With ωB97M-V/SMD//B3LYP-D4, we obtain for the first intermediate in the aqueous cleavage of the Si-O bond of Si(OH)3-OH by two HF (3 further explicit waters, etchant at 1 mol/L, its parts already together, associative path; at this point: adduct) a Si-O Wiberg bond order (bond to the leaving group) of 0.67, an intrinsic atomic orbital charge on the central Si of 1.92 e, an intrinsic atomic orbital charge on the leaving O of -0.88 e and a Si-F Wiberg bond order (new bond) of 0.48. With ωB97M-V/SMD//B3LYP-D4, we obtain for the fourth intermediate in the aqueous cleavage of the Si-O bond of Si(OSiH3)2F-OSiH3 (a cluster model of SiO2) by F⁻ with NH4⁺ (3 further explicit waters, etchant at 1 mol/L, its parts already together, associative path; at this point: adduct) a Si-O Wiberg bond order (bond to the leaving group) of 0.35, an intrinsic atomic orbital charge on the central Si of 1.88 e and an intrinsic atomic orbital charge on the leaving O of -0.83 e. Calculations on the first transition state in the aqueous cleavage of the Si-O bond of Si(OCH3)2(CH=CH2)-OCH3 by acid hydrolysis with H3O⁺ (3 further explicit waters, etchant at 1 mol/L, associative path; at this point: Si-O forms and H transfer) with ωB97M-V/SMD//B3LYP-D4 yield a Si-O Wiberg bond order (bond to the leaving group) of 0.50, an intrinsic atomic orbital charge on the central Si of 1.77 e, an intrinsic atomic orbital charge on the leaving O of -0.58 e and a Si-O Wiberg bond order (forming bond) of 0.17. Calculations on the transition state in the aqueous cleavage of the Si-O bond of Si(CH3)2-O in the ring Si(CH3)2O(SiH2O)2 (a cluster model of a low-k organosilicate) by water (3 further explicit waters, in pure water, direct path with no adduct; at this point: Si-O forms, Si-O breaks and 4 H transfers) with ωB97M-V/SMD//B3LYP-D4 yield a Si-O Wiberg bond order (bond to the leaving group) of 0.10, an intrinsic atomic orbital charge on the central Si of 1.69 e, an intrinsic atomic orbital charge on the leaving O of -1.10 e and a Si-O Wiberg bond order (forming bond) of 0.50.